transition-state theory on rev-vdW-DF2//r2SCAN+rVV10 run on amorphous Al2O3 with 7.2 OH per nm², reaction O-[C4H12NSi]* + MoO2Cl2 → O-MoOCl2(O[C4H12NSi])* at a full inhibitor layer of bis(dimethylamino)dimethylsilane (bound by SiMe2(NMe2)2 + H* → SiC4H12N* + C2H7N; 1.8 per nm²), less one molecule per cell,, 1.11 nm² cell, gas at 10 Pa (remark: not checked against measurements; an unconfirmed saddle; one patch of a glass that a learned potential made; other bonds change too; the slab has a lower form; with estimated vibrations) finished: log10 of the surface reaction rate constant relative to the adsorbed state, k in s⁻¹, T = 400 °C = 4.4
transition-state theory on optB88-vdW//r2SCAN+rVV10 run on Mo(110) (clean surface), reaction Ru(tmm)(CO)3 → C7H5O3Ru* + H* (by C-H scission; Ru(tmm)(CO)3 = tricarbonyl(trimethylenemethane)ruthenium) at a full inhibitor layer of acetylacetone (enol) (bound by Hacac → C5H7O2* + ½ H2; 3.3 per nm²), at a gas pressure of 10 Pa, in a 1.54 nm² simulation cell (remark: not checked against measurements; with estimated vibrations) finished: log10 of the surface reaction rate constant relative to the adsorbed state, k in s⁻¹, T = 250 °C = -17.3
transition-state theory on HSE06-D3(BJ)//r2SCAN+rVV10 run on amorphous TiO2 film surface with an areal OH density of 4.1/nm², reaction [C2H3O2]* + Ru(tmm)(CO)3 → [C2H3O2]Ru(tmm)(CO)2* + CO (Ru(tmm)(CO)3 = tricarbonyl(trimethylenemethane)ruthenium) at a full inhibitor layer of acetic acid (bound by AcOH + OH* → C2H3O2* + H2O; 4.1 per nm²), less one molecule per cell,, at a gas pressure of 10 Pa, in a 1.46 nm² simulation cell (remark: not checked against measurements; an unconfirmed saddle; one patch of a glass that a learned potential made; with estimated vibrations) finished: log10 of the surface reaction rate constant relative to the adsorbed state, k in s⁻¹, T = 250 °C = -7.2
transition-state theory on optB88-vdW//r2SCAN+rVV10 run on amorphous Ta2O5 film surface with an areal OH density of 4.7/nm², reaction [C5H7O2]* + Hf(NMe2)4 → NMe2* + [C5H7O2]Hf(NMe2)3* (Hf(NMe2)4 = tetrakis(dimethylamido)hafnium) at a full inhibitor layer of acetylacetone (enol) (bound by Hacac + OH* → C5H7O2* + H2O; 3.1 per nm²), at a gas pressure of 10 Pa, in a 1.27 nm² simulation cell (remark: not checked against measurements; an unconfirmed saddle; one patch of a glass that a learned potential made; the slab has a lower form; with estimated vibrations) finished: log10 of the surface reaction rate constant relative to the adsorbed state, k in s⁻¹, T = 250 °C = -10.4
transition-state theory on HSE06-D3(BJ)//r2SCAN+rVV10 run on amorphous Si3N4 with surface densities of 4.3 NH2 and 4.3 NH per nm², reaction N-[C3H7Cl2Si]* + HfCp(NMe2)3 → N-Hf(C5H5)(NMe2)2* + [C3H7Cl2Si]NMe2 (HfCp(NMe2)3 = (cyclopentadienyl)tris(dimethylamido)hafnium) at a full inhibitor layer of trichloro(propyl)silane (bound by Si(nPr)Cl3 + H* → SiC3H7Cl2* + HCl; 2.6 per nm²), less one molecule per cell,, at a gas pressure of 10 Pa, in a 1.16 nm² simulation cell (remark: not checked against measurements; from a constrained structure, not a true saddle; its edge-sharing tetrahedra may be unusually reactive; one patch of a glass that a learned potential made; the slab has a lower form; with estimated vibrations) finished: log10 of the surface reaction rate constant relative to the adsorbed state, k in s⁻¹, T = 250 °C = -29.6
transition-state theory on optB88-vdW//r2SCAN+rVV10 run on amorphous SiO2 film surface with an areal OH density of 4.1/nm², reaction O-[C4H12NSi]* + HfCp(OMe)3 → O-Hf(C5H5)(OMe)2* + [C4H12NSi]OMe (HfCp(OMe)3 = (cyclopentadienyl)trimethoxohafnium) at a full inhibitor layer of bis(dimethylamino)dimethylsilane (bound by SiMe2(NMe2)2 + H* → SiC4H12N* + C2H7N; 2.1 per nm²), less one molecule per cell,, at a gas pressure of 10 Pa, in a 1.45 nm² simulation cell (remark: not checked against measurements; from a constrained structure, not a true saddle; one patch of a glass that a learned potential made; the reference layer relaxed to a lower form; the slab has a lower form; with estimated vibrations) finished: log10 of the surface reaction rate constant relative to the adsorbed state, k in s⁻¹, T = 250 °C = -6.1
transition-state theory on rev-vdW-DF2//r2SCAN+rVV10 run on H-capped silicon (100)-(2×1) surface, one H on each atom of the dimers, reaction Hacac → C5H8O2* (in which the surface's Si-Si bond parts; Hacac = acetylacetone (enol)), at a gas pressure of 10 Pa, in a 1.18 nm² simulation cell (remark: this method missed its lab check on sticking probabilities; with estimated vibrations) finished: log10 of the surface reaction rate constant relative to the adsorbed state, k in s⁻¹, T = 250 °C = -1.3
transition-state theory on ωB97M-V//r2SCAN+rVV10 run on amorphous HfO2 film surface with an areal OH density of 6.7/nm², reaction O-H* + HfCp2Me2 → O-Hf(C5H5)Me2* + CpH (HfCp2Me2 = bis(cyclopentadienyl)dimethylhafnium) at a full inhibitor layer of trimethoxy(propyl)silane (bound by Si(nPr)(OMe)3 + H* → SiC5H13O2* + CH4O; 2.5 per nm²), less one molecule per cell,, at a gas pressure of 10 Pa, in a 1.19 nm² simulation cell (remark: not checked against measurements; from a constrained structure, not a true saddle; one patch of a glass that a learned potential made; with estimated vibrations) finished: log10 of the surface reaction rate constant relative to the adsorbed state, k in s⁻¹, T = 250 °C = -18.7